{"compound": "gas-phase reaction MoOF4 + SiH4 → Mo(O)HF3 + SiH3F", "method": "PBE0-D3(BJ)", "remark": "not checked against measurements", "reaction enthalpy change, ΔH_rxn (298 K) [kJ mol⁻¹]": -1.2, "ΔS of reaction at T = 298 K and p = 1 bar [J/(mol K)]": 29}
{"compound": "CH adsorbed on Ru(0001) precovered with 9.8 CH per nm²", "system": "1.02 nm² cell", "method": "RPBE//rev-vdW-DF2", "remark": "the same calculation in rev-vdW-DF2 missed its lab check on clean surfaces", "energy of formation from CH4(g) and H2(g) [eV]": 1.27, "ΔΔE_ads vs. clean surface (positive = weaker binding) [eV]": 0.40}
{"compound": "Sc-substituted polar orthorhombic HfO2 with Sc on 18.8% of cation sites and 4.69% of the O sites vacant to compensate it", "system": "zero stress, single Hf26Sc6O61 SQS cell, homogeneous polarization switching with polar and spacer layers interchanged", "method": "r2SCAN+rVV10", "remark": "this method missed its lab check; the polar phase is strongly distorted; a more distorted form of the stress-free polar phase is lower; real films switch at far lower fields", "E_c,int from the path's maximum slope, forward direction [MV/cm]": 8.6, "intrinsic coercive field from the maximum slope of the switching path, backward [MV/cm]": 1.6}
{"compound": "amorphous In-Ga-Zn-O (In:Ga:Zn = 3:1:2)", "system": "O atom (bonded to 3 In and 1 Zn; 2.83 Å from the defect) at an O vacancy holding one H (charge +1; as H on metal; the missing O was bonded to 3 In; nearest metals In at 2.0 Å, In at 2.3 Å, In at 2.5 Å, Zn at 3.6 Å and In at 3.7 Å)", "method": "r2SCAN meta-GGA", "remark": "not checked against measurements; a learned potential made the glass; without the cell's charged background, about 0.2 eV higher per unit of positive charge; with the core hole its sign may differ", "O 1s binding energy shift in the initial-state approximation, relative to the O mean in the pristine film [eV]": 0.22, "initial-state O 1s core-level binding energy shift relative to the same atom in the defect-free structure [eV]": 0.30}
{"compound": "HfO2 in non-crystalline form", "system": "reaction Hf-O + HCl → Hf-Cl + H-O of one molecule with one Hf-O bond, at one 2.12 Å bond picked as typical, with the attacked Hf bonded to 6 O, and the leaving O to 4 Hf at angles of 89°, 102° and 137° to the bond, in the product", "method": "r2SCAN+rVV10", "remark": "a learned potential made the glass; other bonds change too; the molecule falls apart with no barrier", "partial charge of the attacked hafnium from Bader analysis [e]": 2.58, "Bader charge on the leaving O atom [e]": -1.36, "Bader charge of the molecule-derived Cl [e]": -0.64, "Bader charge q(H) of the transferred atom [e]": 0.64}
{"compound": "amorphous ternary oxide containing gallium and zinc in a mole ratio of 1 to 2", "system": "O atom (neighbours Zn at 1.97 Å (which has 4 O), Zn at 2.03 Å (4 O), Zn at 2.04 Å (4 O), Zn at 2.14 Å (4 O); H at 2.28 Å; 2.28 Å from the defect) with the most spin in its sphere at interstitial H (charge 0; as H on metal; nearest metals Zn at 1.7 Å, Zn at 1.8 Å, Zn at 1.9 Å, Zn at 2.8 Å and Zn at 3.5 Å)", "method": "LAK on r2SCAN geometries", "remark": "a learned potential made the glass; the structure isn't a minimum in HSE06; this form is never the stable one in HSE06", "¹⁷O a_iso [MHz]": -65.0, "smallest-magnitude principal component of the oxygen-17 hyperfine interaction [MHz]": -30.0, "¹⁷O hyperfine tensor eigenvalue of second-largest magnitude [MHz]": -31.0, "¹⁷O hyperfine principal value (largest in magnitude) [MHz]": -135}
{"compound": "the gas-phase reaction [Al(NEtMe)3]2 → 2 Al(NEtMe)3", "method": "PBE0-D3(BJ)", "remark": "not checked against measurements", "ΔH_diss at 298 K [kJ mol⁻¹]": 208.8, "ΔS of reaction at T = 298 K and p = 1 bar [J/(mol K)]": 257}
{"compound": "dissociative electron attachment to gas-phase AlH2(NCO) yielding AlH(NCO)⁻ + H", "method": "CCSD(T)//ωB97X-D3(BJ)", "remark": "not checked against measurements", "E_th (thermochemical, 0 K) [eV]": 1.91}